DFT results

WTe2, sheet | PBE | E<sub>vac</sub> − E<sub>CBM</sub> 3.6 eV
Sn2SSe, sheet | PBE0@PBE | E<sub>vac</sub> − E<sub>CBM</sub> 2.8 eV
tungsten diselenide (WSe<sub>2</sub>), sheet | HSE06@PBE | E<sub>vac</sub> − E<sub>CBM</sub> 3.1 eV
WMoS2Se2, sheet | SCAN | E<sub>vac</sub> − E<sub>CBM</sub> 4.1 eV
ScSbSe2Te, sheet, +1% biaxial strain in its plane | TPSS (remark: doubtful) | E<sub>vac</sub> − E<sub>CBM</sub> 4.2 eV
ordered SnS<sub>0.5</sub>Te<sub>0.5</sub>, sheet, ε<sub>biax</sub> = +2% in plane | PBE | E<sub>vac</sub> − E<sub>CBM</sub> 3.5 eV
molybdenum disulphide (MoS<sub>2</sub>), sheet, ε<sub>biax</sub> = -1.2% in plane | PBE | E<sub>vac</sub> − E<sub>CBM</sub> 4.0 eV
chromium(III) iodide (CrI<sub>3</sub>), sheet | PBE | E<sub>vac</sub> − E<sub>CBM</sub> 4.3 eV
ordered BiSbSe<sub>0.5</sub>TeS<sub>1.5</sub>, sheet | PBE+D4 (remark: doubtful) | E<sub>vac</sub> − E<sub>CBM</sub> 4.5 eV
ordered InSe<sub>0.5</sub>S<sub>0.5</sub>, sheet | PBE (remark: doubtful) | E<sub>vac</sub> − E<sub>CBM</sub> 4.5 eV
SiP, sheet, +1% biaxial strain in its plane | PBEsol | E<sub>vac</sub> − E<sub>CBM</sub> 4.1 eV
CdSn<sub>3</sub>O<sub>4</sub>, sheet | LAK (remark: doubtful) | E<sub>vac</sub> − E<sub>CBM</sub> 4.0 eV
ordered Hf<sub>0.75</sub>Ti<sub>0.25</sub>S<sub>0.25</sub>Se<sub>1.75</sub>, sheet, ε<sub>biax</sub> = +4% in plane | LDA | E<sub>vac</sub> − E<sub>CBM</sub> 5.6 eV
Sb4Ga2Se6Te3, sheet | PBE (remark: doubtful) | E<sub>vac</sub> − E<sub>CBM</sub> 4.4 eV
ordered Ge<sub>0.75</sub>Sn<sub>0.25</sub>O, sheet | SCAN (remark: doubtful) | E<sub>vac</sub> − E<sub>CBM</sub> 2.6 eV
InS, sheet, -0.75% uniaxial strain in its plane, at right angles to a shortest lattice vector | r2SCAN | E<sub>vac</sub> − E<sub>CBM</sub> 4.5 eV
WMoSeS2Te, sheet, -0.8% uniaxial strain along a shortest lattice vector | HSE06@PBE (remark: doubtful) | E<sub>vac</sub> − E<sub>CBM</sub> 4.1 eV
SnBiSbTe4, sheet, +1% uniaxial strain in its plane, at right angles to a shortest lattice vector | HSE06@PBE | E<sub>vac</sub> − E<sub>CBM</sub> 4.3 eV
ordered In<sub>0.5</sub>Ga<sub>0.5</sub>S<sub>0.25</sub>Se<sub>0.75</sub>, sheet, ε<sub>biax</sub> = +4.8% in plane | HSE06@PBE (remark: doubtful) | E<sub>vac</sub> − E<sub>CBM</sub> 4.8 eV
hafnium disulphide (HfS<sub>2</sub>), sheet | PBE | E<sub>vac</sub> − E<sub>CBM</sub> 5.1 eV
GaSbTe<sub>3</sub>, sheet | r2SCAN (remark: doubtful) | E<sub>vac</sub> − E<sub>CBM</sub> 4.8 eV
GeBi<sub>2</sub>S<sub>2</sub>Te<sub>2</sub>, sheet, in-plane uniaxial ε = +3.2%, ⊥ shortest lattice translation, other dimensions kept constant | PBEsol (remark: doubtful) | E<sub>vac</sub> − E<sub>CBM</sub> 5.0 eV
ordered Sb<sub>2</sub>S<sub>1.5</sub>Se<sub>0.5</sub>Te, sheet | PBEsol (remark: doubtful) | E<sub>vac</sub> − E<sub>CBM</sub> 4.6 eV
ordered Hf<sub>0.5</sub>Zr<sub>0.5</sub>SSe, sheet, ε<sub>biax</sub> = -1% in plane | HSE06@PBE | E<sub>vac</sub> − E<sub>CBM</sub> 4.9 eV
tin(IV) selenide (SnSe<sub>2</sub>), sheet, in-plane uniaxial ε = +2.4%, ⊥ shortest lattice translation, other dimensions kept constant | WC | E<sub>vac</sub> − E<sub>CBM</sub> 5.4 eV
H<sub>2</sub>MnO<sub>2</sub>, sheet, ε<sub>biax</sub> = +1% in plane | PBE+D2 | E<sub>vac</sub> − E<sub>CBM</sub> 1.9 eV
SnCdTe<sub>2</sub>, sheet | HSE06@PBE (remark: doubtful) | E<sub>vac</sub> − E<sub>CBM</sub> 3.8 eV
In<sub>5</sub>GaTe<sub>2</sub>Se<sub>4</sub>, sheet, ε<sub>biax</sub> = +3% in plane | PBE (remark: doubtful) | E<sub>vac</sub> − E<sub>CBM</sub> 4.7 eV
CaSn<sub>3</sub>O<sub>4</sub>, sheet | PBE (remark: doubtful) | E<sub>vac</sub> − E<sub>CBM</sub> 3.2 eV
PtAsF, sheet, +3% in-plane uniaxial strain perpendicular to the shortest lattice vector | HSE06 (remark: doubtful) | E<sub>vac</sub> − E<sub>CBM</sub> 4.1 eV
zirconium(IV) sulfide (ZrS<sub>2</sub>), sheet, ε<sub>biax</sub> = +1% in plane | PBE | E<sub>vac</sub> − E<sub>CBM</sub> 5.2 eV
AlNbAs<sub>2</sub>Br<sub>2</sub>, sheet, ε<sub>biax</sub> = -0.8% in plane | PBEsol (remark: doubtful) | E<sub>vac</sub> − E<sub>CBM</sub> 4.9 eV